{"compound": "initially clean Ru(0001) after adsorption of 1.3 S atoms per nm²", "system": "reaction 1/2 S2(g) → S(surface), simulation cell with a 0.76 nm² cross-section parallel to the surface", "method": "r²SCAN+rVV10", "remark": "this method missed its lab check", "mean differential reaction energy over the range from zero to this coverage [eV]": -3.71}
{"compound": "carbon at the coincidence interface joining Ir(111) to bcc Ta(110)", "system": "areal solute density 1/0.77 nm⁻², commensurate 6:5 surface cells, θ = 19.5°, ε(Ta) = 0.8%, -1.3%", "method": "RPBE", "remark": "the same calculation in r2SCAN missed its lab check; an idealized interface, with no sites tried inside the Ta; the conductor would break within itself first", "Rice-Wang change in work of separation per solute atom, solute on the Ta fracture surface (negative if embrittling) [eV]": -1.22}